α-cristobalite SiO2(101) with 4.9 single silanols per nm², reaction O-La(iPrCp)2* + O3 → O-La(iPrCp)(iPrCpO3)* (oxidant's insertion; following O-H* + La(iPrCp)3 → O-La(iPrCp)2* + iPrCpH; the grafted La is bonded to two O and two OH of the surface), 1.63 nm² cell; HSE06-D3(BJ)//r2SCAN+rVV10 (remark: not checked against measurements; a barrierless path may exist; a higher saddle may lie on the way; its electronic state is in doubt; one determinant describes ozone poorly; other bonds change too; the reference surface relaxed to a lower form); reverse barrier 2.95 eV
hydrogen-passivated Si(100)-2×1 surface with one H bonded to each dimer Si atom, reaction Si-H* + WCl5 → Si-WCl4* + HCl (ligand exchange on a hydrogen-ended surface), lateral cell size 1.18 nm²; r2SCAN+rVV10 (remark: not checked against measurements); activation barrier (from the adsorbed state) 1.04 eV; transition-state energy (relative to the separated reactants) 0.24 eV; reverse barrier (from the adsorbed products) 0.32 eV; overall barrier (largest rise from any state to a later one, desorption included) 1.04 eV
α-Al2O3 (R-3c), C on O's site next to Y on Al's site, charge 0, spin 1, about C1 symmetry, nucleus: Y with 5 O at 2.06 to 2.33 Å and 1 C at 2.35 Å, part of the defect, 2.35 Å from the atom with the most spin; DD-PBE0 on HSE06 geometries; net spin on the atom (in its Voronoi cell) 0.070 electrons
clean m-HfO₂(1̄11), F atom (in CF; bonded to C) of reacted CF2 (split into CF (on Hf and O) and F (on Hf)), adsorbate coverage of 0.76 per nm²; r2SCAN+rVV10 (remark: other products may be lower); bond length F-C 1.33 Å; height above the adsorbate-free surface's top heavy atom 2.2 Å
cubic cobalt disilicide (Fm3̄m), randomly distributed Cl_Co substitutional defects, defect-to-lattice-site ratio 5.8:100, corresponding to 17% of the cobalt positions; r2SCAN on PBEsol geometries (remark: many defects may have changed form on relaxing; not fully relaxed); density of states at the Fermi level 0.20 states/(eV atom)
a-InGaZnO (In:Ga:Zn = 5:1:3), Zn atom (bonded to 5 O; 3.66 Å from the defect) at an O vacancy holding one H (charge +1; as H on metal; the missing O was bonded to 1 In, 1 Ga and 1 Zn; nearest metals Ga at 1.7 Å, Zn at 1.8 Å, In at 2.3 Å, Zn at 3.4 Å and In at 3.5 Å); DFT-r2SCAN (remark: such values missed their lab check; a learned potential made the glass); quadrupole coupling C_Q of ⁶⁷Zn 20.6 MHz; field-gradient asymmetry η 0.71
a-InGaZnO (In:Ga:Zn = 5:1:6), O atom (of those within 4 Å) whose 1s level changes most at an O vacancy (charge +2); r2SCAN with a full core hole (remark: such values missed their lab check; a learned potential made the glass; some sites aren't minima in HSE06; some sites include a lasting rearrangement of the glass); onset of the O K-edge absorption (where the cross-section reaches 0.25 Mb, with 1 eV broadening, calibrated to ZnO's measured peak, mean over 28 sites) 531.45 eV; onset of the O K-edge absorption (where the cross-section reaches 0.25 Mb, with 1 eV broadening, calibrated to ZnO's measured peak, lowest of 28 sites) 530.46 eV; onset of the O K-edge absorption (where the cross-section reaches 0.25 Mb, with 1 eV broadening, calibrated to ZnO's measured peak, highest of 28 sites) 532.27 eV; scatter (1σ) of the onset of the O K-edge absorption (over 28 sites) 0.49 eV; onset of the O K-edge absorption (where the cross-section reaches 0.25 Mb, with 1 eV broadening, calibrated to ZnO's measured peak, mean over the 3 sites where it's bonded to 2 In and 1 Zn) 531.07 eV; onset of the O K-edge absorption (where the cross-section reaches 0.25 Mb, with 1 eV broadening, calibrated to ZnO's measured peak, mean over the 3 sites where it's bonded to 4 In) 530.95 eV
N on O's site with added F near the interface of amorphous SiO2 on amorphous InGaZnO4 (model 2), 3.5 Å into the amorphous InGaZnO4 from interface 1; DFT-HSE06 (remark: one site in one model; the defect moves or rebonds away from this site; an unsure charge correction; includes a wider rearrangement of the stack; not checked against measurements); binding energy (positive if bound) relative to interstitial F 7.0 Å into the amorphous InGaZnO4 (Fermi level at the VBM of amorphous InGaZnO4) 1.84 eV
a-InGaZnO₄ (6.9 OH/nm²), band of the antisymmetric Zn-O stretch of O bonded to Hf and two Zn (one mode per cell) at the reacting site before the step O-H* + O-HfCl3* → (O)2HfCl2* + HCl (earlier: HfCl4 binds at O-H and loses Cl as HCl), A_cell = 1.2 nm²; r2SCAN+rVV10 (remark: one small patch, and a learned potential made the glass); mean length of the stretching bonds 1.970 Å; Cartesian force constant between the bond's two atoms (along the bond) 5.5 eV/Å²
O/Ru(0001) at θ = 1/4 ML, hcp hollow sites, (2×2), band of the symmetric C-H stretch of CH3 bonded to In (2 modes per cell) at the reacting site after the step InMe3 → InMe2* + Me*, A_cell = 1.0 nm²; rev-vdW-DF2 (remark: the product may have lower forms); mean length of the stretching bonds 1.100 Å
β-Si3N4(0001) with 6.0 OH and 6.0 NH per nm², reacted Ta(NtBu)(NEt2)3 (turned into C16H40N4Ta (with H from the slab, with no bond to the surface)), coverage 0.67 per nm²; r2SCAN on r2SCAN+rVV10 geometries (remark: the surface is metastable, as it has a lower form; other products may be lower); shift of the vacuum level by the adsorbate (relative to the adsorbate-free surface) -1.41 eV
W(CO)6 adsorbed on Ge(100)-(2×1), with one OH and one H on each dimer, and every OH on the same side of the row, coverage 0.78 per nm², intact; r2SCAN+rVV10; deformation energy of the surface 0.05 eV; deformation energy of the adsorbate 0.02 eV; interaction energy of the deformed adsorbate and surface -0.65 eV; nonlocal dispersion term of the adsorption energy -0.43 eV